- bilayer of boron phosphide on WSSe (S-W-Se from the bottom) with its upper layer shifted 1/6 of the cell's long diagonal from AbA Ac stacking, sites lettered from the bottom, anions in capitals, strained to a common lattice, AbA Ba is at 1/3: r2SCAN+rVV10 (remark: not checked against measurements) total energy relative to AbA Ba stacking 12.93 meV per unit cell, interlayer distance between facing atomic planes 3.751 Å, Δφ (electrostatic potential in vacuum, above minus below) 774.1 mV